We ran PBEsol on the band of the O-H stretch of weakly hydrogen-bonded OH bonded to Hf and three Mg (the lower in wavenumber of 2 such; one mode per cell) at the reacting site after the step O-H* + Hf(NMe2)4 → O-Hf(NMe2)3* + HNMe2 on MgO(111) bearing 13.1 bridging OH per nm² (0.9 nm² cell) (remark: not checked against measurements; the product may have lower forms; rough, from few k-points) and found that its IR intensity per cell summed over both in-plane directions is 110 km/mol.

We ran PBEsol on the band of the free N-H stretch of hydrogen-bonded NH2 bonded to Si (the higher in wavenumber of 2 such; one mode per cell) at the reacting site before the step N-H* + N-Hf(NH2)3* → (N)2Hf(NH2)2* + NH3 (earlier: HfCl4 binds at N-H and loses Cl as HCl, then NH3 replaces the grafted group's Cl with NH2, releasing HCl (three times)) on (0001)-oriented β-Si3N4 with 6.0 NH2 and 6.0 NH surface species per nm² (1.5 nm² cell) (remark: not checked against measurements; rough, from few k-points) and found that its IR intensity per cell summed over both in-plane directions is 43 km/mol.

When the band of the rock of CH3 bonded to N (mixed with the antisymmetric N-C stretch of CH3 bonded to N; the 3rd highest in wavenumber of 3 such; 6 modes per cell) at the reacting site after the step Ge-H* + Hf(NMe2)4 → Ge-Hf(NMe2)3* + HNMe2 on H–Ge(111) (one Ge–H bond per surface Ge) (1.2 nm² cell) is calculated with rev-vdW-DF2 (remark: not checked against measurements; the product may have lower forms), the IR intensity per cell with the field normal to the surface is 0.4 km/mol.

When the band of the C-C stretch of CH3 bonded to C (mixed with the symmetric N-C stretch of CH bonded to two C and N; Ru-N stretch of N bonded to two C and Ru; the 4th highest in wavenumber of 4 such; one mode per cell) at the reacting site after the step SiH3(NiPr2) → SiH3* + NiPr2* on bare Ru(0001) (1.0 nm² cell) is calculated with PBEsol (remark: not checked against measurements; the product may have lower forms), the IR intensity per cell with the field normal to the surface is 3.8 km/mol.

We ran r²SCAN+rVV10 on the band of the C-O stretch of CO bonded to Ru (the lower in wavenumber of 2 such; one mode per cell) at the reacting site after the step Ru(dmbd)(CO)3 → Ru(dmbd)(CO)2* + CO (dmbd = 2,3-dimethylbutadiene) on hydroxylated α-Al2O3(0001), with 15.3 bridging OH per nm² (1.4 nm² cell) (remark: not checked against measurements; the product may have lower forms) and found that its IR intensity per cell with the field normal to the surface is 0.0 km/mol.

When the band of the antisymmetric C-H stretch of CH3 bonded to N (the higher in wavenumber of 2 such; 6 modes per cell) at the reacting site after the step Ge-O-H* + Hf(NMe2)4 → Ge-O-Hf(NMe2)3* + HNMe2 (earlier: GeCl4 binds at O-H and loses Cl as HCl, then H2O replaces the grafted group's Cl with OH, releasing HCl (three times)) on α-cristobalite SiO2(101) surface with 4.9 single silanol groups per nm² (1.6 nm² cell) is calculated with PBEsol (remark: not checked against measurements; the product may have lower forms; rough, from few k-points), the IR intensity per cell summed over both in-plane directions is 84 km/mol.

When the band of the O-H stretch of hydrogen-bonded OH bonded to In and Zr (one mode per cell) at the reacting site after the step O-ZrCl3* + H2O → O-ZrCl2(OH)* + HCl (earlier: ZrCl4 binds at O-H and loses Cl as HCl) on amorphous InGaZnO4 with 6.9 OH/nm² (1.2 nm² cell) is calculated with rev-vdW-DF2 (remark: not checked against measurements; one small patch, and a learned potential made the glass; other bonds also changed, which the equation doesn't show; the product may have lower forms), the IR intensity per cell with the field normal to the surface is 260 km/mol.

When the band of the Si-H stretch of SiH3 bonded to C (the lower in wavenumber of 2 such; 2 modes per cell) at the reacting site after the step SiH4(g) → SiH3* + H* (at the two atoms of one dimer (bare Si and bare C)) on pristine Si(001)(2×1) (2.4 nm² cell) is calculated with PBEsol (remark: not checked against measurements; another conformer than in r2SCAN+rVV10; the product may have lower forms), the IR intensity per cell with the field normal to the surface is 1.2 km/mol.

When the band of the bend of NH bonded to C and two W (mixed with the bend of CH bonded to two C and W; the higher in wavenumber of 2 such; 2 modes per cell) at the reacting site after the step aniline → NHPh* + H* (aniline dissociates at a bond to H) on bare W(110) (1.1 nm² cell) is calculated with rev-vdW-DF2 (remark: not checked against measurements; the product may have lower forms), the IR intensity per cell with the field normal to the surface is 3.0 km/mol.

When the band of the rock of CH3 bonded to Si (mixed with the antisymmetric Si-C stretch of CH3 bonded to Si; the 2nd highest in wavenumber of 3 such; 2 modes per cell) at the reacting site after the step SiMe3(NMe2) → SiMe3* + NMe2* on bare (010) surface of β-Ga2O3 (1.4 nm² cell) is calculated with PBEsol (remark: not checked against measurements; the product may have lower forms; rough, from few k-points), the IR intensity per cell summed over both in-plane directions is 65 km/mol.

We ran rev-vdW-DF2 on the band of the bend of CH bonded to two C and Co (mixed with the C-C stretch of CH bonded to two C and Co; the highest in wavenumber of 6 such; 2 modes per cell) at the reacting site after the step CoCp(CO)2 → Co(C5H5)(CO)* + CO* on pristine Ir(111) (1.0 nm² cell) (remark: not checked against measurements; the product may have lower forms) and found that its IR intensity per cell with the field normal to the surface is 0.4 km/mol.

We ran rev-vdW-DF2 on the band of the scissor of NH2 bonded to Hf (2 modes per cell) at the reacting site after the step N-H* + N-Hf(NH2)3* → (N)2Hf(NH2)2* + NH3 (earlier: HfCl4 binds at N-H and loses Cl as HCl, then NH3 replaces the grafted group's Cl with NH2, releasing HCl (three times)) on AlN(10-10), with one NH2 on each top Al and one H on each top N (0.9 nm² cell) (remark: not checked against measurements; the product may have lower forms) and found that its IR intensity per cell with the field normal to the surface is 28 km/mol.

When the band of the bend of OH bonded to two Hf (the 3rd highest in wavenumber of 4 such; 2 modes per cell) at the reacting site before the step O-H* + (O)2HfCl2* → (O)3HfCl* + HCl (earlier: HfCl4 binds at O-H and loses Cl as HCl, then the grafted group loses Cl as HCl to another O-H; one surface proton had also moved) on hydroxylated monoclinic HfO2(001), with 7.6 bridging OH per nm² (1.1 nm² cell) is calculated with PBEsol (remark: not checked against measurements), the IR intensity per cell with the field normal to the surface is 22 km/mol.

When the band of the Zr-O stretch of O bonded to Hf and Zr (mixed with the antisymmetric Zr-O stretch of O bonded to Hf and three Zr; one mode per cell) at the reacting site before the step O-H* + O-HfCl3* → (O)2HfCl2* + HCl (earlier: HfCl4 binds at O-H and loses Cl as HCl) on hydroxylated m-ZrO2(-111) surface at a bridging OH coverage of 4.5 nm⁻² (1.3 nm² cell) is calculated with PBEsol (remark: not checked against measurements; less sure, as it couples to atoms that were held), the IR intensity per cell with the field normal to the surface is 23 km/mol.

When the band of the Rh-C stretch of C bonded to Ni, O and Rh (mixed with the skeletal bend at Ni bonded to three C and three Rh; one mode per cell) at the reacting site after the step Ni(CO)4 → Ni(CO)3* + CO* on bare Rh(111) (1.0 nm² cell) is calculated with rev-vdW-DF2 (remark: not checked against measurements; the product may have lower forms), the IR intensity per cell with the field normal to the surface is 1.7 km/mol.

When the band of the rock of CH3 bonded to Si (the highest in wavenumber of 3 such; 3 modes per cell) at the reacting site after the step N-H* + SiMe3(NMe2) → N-SiMe3* + HNMe2 on (10-10) surface of GaN with one NH2 group bonded to each outermost gallium and one hydrogen atom to each outermost nitrogen (1.0 nm² cell) is calculated with r²SCAN+rVV10 (remark: not checked against measurements; the product may have lower forms), the IR intensity per cell with the field normal to the surface is 17 km/mol.

When the band of the antisymmetric C-H stretch of CH3 bonded to Si (2 modes per cell) at the reacting site after the step SiH3CH3(g) → SiH2CH3* + H* (at the two atoms of one dimer (bare Si and bare Si)) on clean Si0.5Ge0.5(001) with the 2×1 reconstruction (2.5 nm² cell) is calculated with PBEsol (remark: not checked against measurements; the product may have lower forms), the IR intensity per cell with the field normal to the surface is 1.2 km/mol.

We ran PBEsol on the band of the O-H stretch of weakly hydrogen-bonded OH bonded to Hf and two La (one mode per cell) at the reacting site before the step O-HfCl3* + H2O → O-HfCl2(OH)* + HCl (earlier: HfCl4 binds at O-H and loses Cl as HCl) on hydroxylated h-La2O3(0001) slab carrying 10.0 OH groups per nm² (1.2 nm² cell) (remark: not checked against measurements; one of several forms of this termination; rough, from few k-points) and found that its IR intensity per cell summed over both in-plane directions is 16 km/mol.

We ran rev-vdW-DF2 on the band of the C-O stretch of CO bonded to Ru (mixed with the C-O stretch of CO bonded to Al; the higher in wavenumber of 2 such; one mode per cell) at the reacting site after the step Ru(dmbd)(CO)3 → Ru(dmbd)(CO)2* + CO* (dmbd = 2,3-dimethylbutadiene) on pristine Al(111) (1.1 nm² cell) (remark: not checked against measurements; the product may have lower forms) and found that its IR intensity per cell with the field normal to the surface is 140 km/mol.

We ran rev-vdW-DF2 on the band of the Sn-O stretch of O bonded to Hf and two Sn (mixed with the skeletal bend at Hf bonded to three Cl and three O; skeletal bend at Sn bonded to six O; one mode per cell) at the reacting site after the step HfCl4 → HfCl3* + Cl* on bare (110) surface of rutile SnO2 (1.3 nm² cell) (remark: not checked against measurements; the product may have lower forms; less sure, as it couples to atoms that were held) and found that its IR intensity per cell with the field normal to the surface is 29 km/mol.

When the band of the bend of CH bonded to two C and two Ta (mixed with the skeletal bend at CH bonded to two C and two Ta; the 8th highest in wavenumber of 9 such; one mode per cell) at the reacting site after the step RuCp2 → Ru(C5H5)* + C5H5* on pristine Ta(110) (1.2 nm² cell) is calculated with r²SCAN+rVV10 (remark: not checked against measurements; the product may have lower forms), the IR intensity per cell with the field normal to the surface is 0.7 km/mol.